DFT results

Formula; Space group; Functional; Result
Br₄Cl₃Ta₃Te; P3m1, No. 156; r2SCAN+rVV10; "V_zz(Ta) -15.8 ×10²¹ V/m²; EFG asymmetry parameter η at the Ta site 0.24; magnitude of the Ta quadrupole coupling constant 1213 MHz; highest Ta NQR frequency 258 MHz; V_zz(Te) 3.32 ×10²¹ V/m²; EFG asymmetry parameter η at the Te site 0.00"
Ba₇N₆Si; Pbcn, No. 60; r²SCAN; "energy above the hull (EAH) 43 meV per atom; E_coh 4.20 eV/atom; theoretical density 5.91 g/cm^3"
NaSr2AcTe4; P2/m; HSE; "calculated E_g^dir 1.83 eV; calculated electronic band gap E_g with SOC included 1.56 eV; calculated smallest direct gap including spin–orbit coupling (SOC) 1.56 eV"
C₁₆H₁₂O₂S₂; P2₁/c, No. 14; HSE; "calculated E_g^dir 3.41 eV; calculated electronic band gap E_g with SOC included 3.41 eV"
AsCoP; P2₁/c, No. 14; r²SCAN; C46 -31.9 GPa
RhRu₂V₃; P4/mmm, No. 123; r²SCAN; net magnetic moment μ 0.59 μB per atom
Al₄Ga₅Zn; C2/m, No. 12; r²SCAN; "V_zz(Zn) 3.02 ×10²¹ V/m²; EFG asymmetry parameter η at the Zn site 0.45; magnitude of the Zn quadrupole coupling constant 8.90 MHz; highest Zn NQR frequency 2.57 MHz"
Br₆InKSr₂; R3, No. 146; r2SCAN+rVV10; "hole effective mass in the ab plane 7.8 m₀; hole eff. mass (c direction) 2.7 m₀"